niobium selenide Nb$_3$Se$_4$ [P6$_3$/m], Rh on the Nb site, 8.33% Rh by GFN1-xTB (tight binding) -> electronic density of states near the Fermi level (within about 0.4 eV) 0.882 states/eV per atom